Computed values

## Sc2FeCuCo4C2 (space group I4/mmm), at 4 GPa
r²SCAN results
average volume per atom: 10.8 Å^3/atom

## Ag₂ZnSiS₄ (space group I4̄), +1.6% [110] uniaxial strain
GGA-PBEsol results
wavenumber of the lowest-lying optical phonon at the Brillouin zone centre (negative if imaginary): 30.39 cm⁻¹

## Sr2LaTaO6 (space group C2/m)
HSE results
heat of formation: -3.18 eV/atom

## intermetallic MgScPtRh (space group F4̄3m)
r²SCAN results
average volume per atom: 16.0 Å^3/atom

## barium osmium bismuth oxide (Ba₂OsBiO₆) (space group R3̄), at 3 gigapascals
GGA-PBEsol results
remark: not the ground state
wavenumber of the lowest-lying optical phonon at the Brillouin zone centre (negative if imaginary): 45.75 cm⁻¹

## Cu₂HgTiSSe₃ (space group Cm)
PET-MAD-S 1.6 (machine-learned potential) results
bulk modulus K: 65 GPa

## ordered Mg₀.₂₅Hg₀.₇₅S₀.₅Te₀.₅ (space group Amm2), constrained to the CdHg₃S₂Te₂ lattice
PET-OMAD-S (machine-learned potential) results
remark: without LO-TO splitting
highest optical phonon frequency at Γ: 293 cm⁻¹

## KYSeS (space group C2/m)
PET-OMat-S (machine-learned potential) results
heat of formation: -1.80 eV/atom

## cesium sodium palladium hydride (CsNaPdH₂) (space group I4mm)
r²SCAN results
wavenumber of the lowest-lying optical phonon at the Brillouin zone centre (negative if imaginary): -29.64 cm⁻¹

## Sc₃Rh₃Fe₂CoCd₃ (space group Imm2)
DFT-LDA results
net magnetization: 0.33 μ_B/atom

## ordered InP₀.₇₅Sb₀.₂₅ (space group I4̄2m)
GFN1-xTB (tight binding) results
average volume per atom: 28.1 Å^3/atom

## TaW4Ru (space group P-3m1)
BLYP results
heat of formation: 0.00 eV/atom

## intermetallic TaGa₂Al (space group I4/mmm)
PET-OMat-S (machine-learned potential) results
bulk modulus K: 130 GPa

## BiSO₃F (space group P2₁/m)
GGA-PBEsol results
static k value: 19.0

## Rb₃K₂AgO₂Te (space group P4̄m2)
r²SCAN results
one-third of the trace of the high-frequency dielectric tensor: 3.213
n_avg (long-wavelength limit, mean over directions): 1.792

## sodium lithium zinc sulfide (NaLiZnS₂) (space group P3m1)
AM05 results
average volume per atom: 18.3 Å^3/atom